cubic Na3Sb (Fm-3m) (-1% uniaxial strain along [001]) was studied in vdW-DF-cx, where its theoretical band gap equals 0.50 eV. In experiments on Na3Sb (hexagonal, P63/mmc), the band gap is 1.1 eV (n-type photocathode). Be2FrBO3F2 (R32, #155) (-1% (0001) biaxial strain) was studied in HSE06+BSE, where its binding energy of the lowest direct exciton equals 0.895 eV and its refractive index at 589 nm with excitons equals 1.593. Within DFT-PBEsol, Zn3Se2Te (Imm2) (remark: without LO-TO splitting) is found to have a highest zone-center phonon of 219 cm-1. Within r²SCAN+rVV10, 1T-PtSe2 (P-3m1, #164) (constrained to the CrSe2 lattice) is found to have a lowest optical phonon at the zone centre (negative if imaginary) of 184.1 cm⁻¹.